Computed values

Calculations on the Si-on-C substitutional center near the interface of SiO2 with the polar basal planes of 4H-SiC (3.0 Å into the 4H-SiC from interface 2, the C face, (000-1), of 4H-SiC against SiO2, at a site bonded to 4 Si) with TASK (remark: one site in one model; the same calculation in HSE06 missed its lab check) yield a transition level above valence band of 4H-SiC (+1/0) of 0.14 eV and a transition level above valence band of 4H-SiC (0/-2) of 2.81 eV.